DFT results

rhombohedral La2WS6 (space group No. 148), at a pressure of 1.5 GPa
functional: DFT (PBEsol)
average volume per atom: 21 Å^3/atom

rhombohedral Hf2V3N5 (space group No. 166), (0001)-plane biaxial strain: -0.8%
functional: DFT (PBEsol)
average volume per atom: 10 Å^3/atom

In4GaAlP6 (space group Cm), -1.5% uniaxial strain along [100]
functional: DFT (PBE)
average volume per atom: 24 Å^3/atom

monoclinic ordered RbAuI2.5Cl0.5 (space group No. 8), (100)-plane biaxial strain: -3%
functional: DFT-LDA
average volume per atom: 33 Å^3/atom